trigonal Te (space group P3121), P on Te's site by DD-RSH-CAM → distance from the P atom to its nearest neighbour, Te (charge -1) 2.50 Å, displacement of the P atom from the lattice site (charge -1) 0.07 Å
rhombohedral Sb2Te3 (space group R-3m), interstitial P by HSE06 → distance from the P atom to its nearest neighbour, Te (charge -1) 2.41 Å